Calculated properties

At the WC level, W substituting for Ti in TiCo2Be (Fm-3m) (25% W) (remark: doubtful) shows a near-Fermi-level density of states (DOS, window half-width ≈ 0.4 eV) of 0.527 states/eV per atom.